According to PET-MAD (a learned potential), B hopping along Ge(for Si⁰)-Si³⁺-O at a Si(110)/SiO2 interface, model E (entry 1: Si-Si 2.34 Å, Si-O-Si 115°) at -3.0% strain with charge +1 has a reaction energy of the hop of -0.246 eV and a hopping barrier of 1.21 eV.
At the PET-MAD (a learned potential) level, C hopping along C(for Si²⁺)-C(for O)-C(for Si³⁺) at a Si(111)/SiO2 interface, model A (across 38: Si-O-Si 154°) shows a reaction energy of the hop of 0.000 eV and a hopping barrier of 3.71 eV.
At the PET-MAD (a learned potential) level, O hopping along Si⁰-Si²⁺-O at a Si(001)/SiO2 interface, model B (entry 30: Si-Si 2.37 Å, Si-O-Si 143°) with charge +1 shows a reaction energy of the hop of 5.59 eV and a hopping barrier of 5.88 eV.
According to PET-MAD (a learned potential), Be migration along Si³⁺-O-Si⁴⁺ at the Si(001)/SiO$_2$ interface (model A, across site 12, Si-O-Si angle 140°) has a reaction energy of the hop of 0.254 eV and a hopping barrier of 2.21 eV.
According to PET-MAD (a learned potential), B hopping along Si²⁺-N(for O)-Si⁴⁺ at a Si(001)/SiO2 interface, model B (across 28: Si-O-Si 158°) has a reaction energy of the hop of 0.085 eV and a hopping barrier of 1.57 eV.
According to HSE06 (VASP, on relaxed structures, arrangements: 3, mesh: 4, test path: True), the Si(0)-Si(III)-O hop of B at a rough interface between (001)-oriented silicon and SiO$_2$ (entry 61, 2.32 Å Si-Si bond, 171° Si-O-Si angle) has a reaction energy of the hop of -0.119 eV and a hopping barrier of 0.936 eV.
According to r2SCAN (VASP, on a learned potential's structure), the Si(III)-Ge-Si(IV) migration pathway for silicon at the SiO$_2$/Si(001) interface (Ge substituted for O, model A, across 1, Si-O-Si = 118°) has a reaction energy of the hop of -0.589 eV and a hopping barrier of 0.247 eV.
According to PET-MAD (a learned potential), S hopping along Si⁰-Si²⁺-O at a Si(001)/SiO2 interface, model A (entry 15: Si-Si 2.34 Å, Si-O-Si 138°) with charge +1 has a reaction energy of the hop of 2.40 eV and a hopping barrier of 3.09 eV.